Calculated properties

V₃PtB₄ [Pmmm] (+3% biaxial strain in the (001) plane, other dimensions held) was studied in r2SCAN, where its DOS within ~0.2 eV of EF equals 0.741 states/eV per atom, its energy difference ΔE with respect to the unstrained lattice equals 29.16 meV atom⁻¹ and its mean biaxial stress (tension positive) equals 15.77 GPa. Within LDA, Pt₃Al₄ [R3̄m] is found to have a DOS within ~0.2 eV of EF of 0.372 states/eV per atom. Within HSE06, AgSnBi [I4mm] is found to have a DOS within ~0.2 eV of EF of 0.336 states/eV per atom. Within LDA, Hf₃Zr₃CoSb₂ [P6̄2m] is found to have a DOS within ~0.2 eV of EF of 0.809 states/eV per atom. TmCuGe [P6₃mc] (+2.4% uniaxial strain along [11-20]) was studied in HSE06, where its DOS within ~0.2 eV of EF equals 0.129 states/eV per atom, its degree of spin polarisation around EF equals 9.79 % and its largest atomic spin magnetic moment equals 2.006 Bohr magnetons. Within r2SCAN, Zr4TiMg5 [P4/mmm] (+1% biaxial strain in the (001) plane) is found to have a DOS within ~0.2 eV of EF of 0.612 states/eV per atom, an energy difference ΔE with respect to the unstrained lattice of 0.816 meV atom⁻¹ and a mean biaxial stress (tension positive) of 0.613 GPa. Within PBEsol, Mg₅Zr₃ [I4/mmm] (-1.5% biaxial strain in the (001) plane) is found to have a DOS within ~0.2 eV of EF of 0.952 states/eV per atom, an energy difference ΔE with respect to the unstrained lattice of 2.234 meV atom⁻¹ and a mean biaxial stress (tension positive) of -1.118 GPa. Within LAK, C15 ZrCr₂ (+1.5% biaxial strain in the (111) plane) is found to have a DOS within ~0.2 eV of EF of 0.568 states/eV per atom. GeSiC [Ima2] (at 3 GPa) was studied in GFN1-xTB (tight binding) (remark: doubtful: it relaxed to a cell whose proportions differ from the given one's by over 8%), where its DOS within ~0.2 eV of EF equals 0.264 states/eV per atom. InGa₂ [I4/mmm] (+3% biaxial strain in the (001) plane) was studied in BEEF-vdW, where its DOS within ~0.2 eV of EF equals 0.450 states/eV per atom and its Fermi velocity averaged over the Fermi surface equals 12.32 10⁵ m/s. La4IrSeS2 [P2/m] (+2.4% uniaxial strain along [001]) was studied in mTASK, where its DOS within ~0.2 eV of EF equals 0.487 states/eV per atom. ordered Pd₄Te₀.₅Se₀.₅ [C2] (+2% biaxial strain in the (001) plane) was studied in HSE06, where its DOS within ~0.2 eV of EF equals 0.456 states/eV per atom. BaCu2Al [R-3m] was studied in WC, where its DOS within ~0.2 eV of EF equals 0.546 states/eV per atom and its Fermi velocity averaged over the Fermi surface equals 5.406 10⁵ m/s. Sr₄Au₃Sb [I4/mmm] (+2% biaxial strain in the (001) plane) was studied in rev-vdW-DF2, where its DOS within ~0.2 eV of EF equals 0.558 states/eV per atom. Within PBEsol, AuAsSe [P21/m] (at 3 GPa) (remark: doubtful) is found to have a DOS within ~0.2 eV of EF of 0.345 states/eV per atom. Within vdW-DF-cx, CaLaIr₄As₄ [P4/mmm] (+4.5% biaxial strain in the (001) plane, other dimensions held) is found to have a DOS within ~0.2 eV of EF of 0.737 states/eV per atom. Within r2SCAN+D3(BJ), VHfTaSe6 [R3] is found to have a DOS within ~0.2 eV of EF of 0.354 states/eV per atom, a degree of spin polarisation around EF of 84.95 % and a largest atomic spin magnetic moment of 1.855 Bohr magnetons. Within PBEsol, TaCo₄Au [F4̄3m] (no spin) is found to have a DOS within ~0.2 eV of EF of 1.861 states/eV per atom and a total energy with respect to the ferromagnetically initialised solution of 28.81 meV per Co atom. Within PBEsol+SOC, MoCu₅ [P6̄2m] is found to have a DOS within ~0.2 eV of EF of 0.518 states/eV per atom. Within r2SCAN, Cu₄CdAl [C2/m] (on the lattice of Cu4ZnAl) (remark: doubtful: it relaxed to a cell whose proportions differ from the given one's by over 8%) is found to have a DOS within ~0.2 eV of EF of 0.242 states/eV per atom. Co2HfSi2 [I4/mmm] (+3% uniaxial strain along [110]) was studied in vdW-DF, where its DOS within ~0.2 eV of EF equals 0.602 states/eV per atom. Lu₄AsTe₃ [Cmmm] (on the lattice of Sc4AsTe3) was studied in r2SCAN, where its DOS within ~0.2 eV of EF equals 0.337 states/eV per atom. Within HSE06, VCrIr6 [P4/mmm] is found to have a DOS within ~0.2 eV of EF of 0.469 states/eV per atom, a degree of spin polarisation around EF of 39.74 % and a largest atomic spin magnetic moment of 2.803 Bohr magnetons. Ag3SF2 [Immm] was studied in r2SCAN+rVV10, where its DOS within ~0.2 eV of EF equals 0.297 states/eV per atom.